Computed values

Within HSEsol, Ba1 Na1 P1 (P-62m) is found to have a net magnetization of 0.0 Bohr magnetons per atom.
lanthanum(III) fluoride (LaF3) (Pmmn) was studied in DFT-r2SCAN, where its net magnetization equals 0.0 Bohr magnetons per atom.